DFT results

Crystal  Case  Theory  Remark  Result
amorphous Ga-Zn oxide (Ga:Zn = 1:2)  Zn atom (neighbours O at 1.86, 1.92 and 1.95 Å; nearest metal Zn at 2.73 Å; 2.51 Å from the defect) at an O vacancy (charge +2; the missing O was bonded to 4 Zn; nearest metals Zn at 2.1 Å, Zn at 2.4 Å, Zn at 2.5 Å, Zn at 2.9 Å and Ga at 3.0 Å)  r²SCAN ΔSCF  not checked against measurements; a learned potential made the glass; includes a lasting rearrangement of the glass; without the cell's charged background, about 0.2 eV higher per unit of positive charge  XPS chemical shift ΔE$_{b}$ of the Zn 2p level relative to its mean in the defect-free film 0.65 eV
bare W(110)  inhibitor layer of FC6H4NH2 (bound by FC6H4NH2 → C6H5NF* + ½ H2), 1.48 nm² cell  rev-vdW-DF2//r²SCAN+rVV10  r2SCAN+rVV10 missed its lab check on layers' densities and losses  incremental reaction energy per molecule from 0 to 0.7 molecules per nm² -2.66 eV; incremental reaction energy per molecule from 0.7 to 1.3 molecules per nm² -2.92 eV; incremental reaction energy per molecule from 1.3 to 2 molecules per nm² -1.76 eV; incremental reaction energy per molecule from 2 to 2.7 molecules per nm² -2.02 eV; incremental reaction energy per molecule from 2.7 to 3.4 molecules per nm² -0.05 eV